Compound & Case & Method & Remark & Monolayer thickness (from the uncoated surface's top atom to the molecules', not counting H) [Å] \\
\hline
bare RuAl(110) & ordered monolayer of the thiol C11H25NS (R-SH → RS* + ½ H2, R = 11-aminoundecyl), 3.99 molecules per nm², 1 per cell & rev-vdW-DF2 & this kind of calculation missed its lab check; r2SCAN+rVV10's magnetism here may be an artefact & 12.6 \\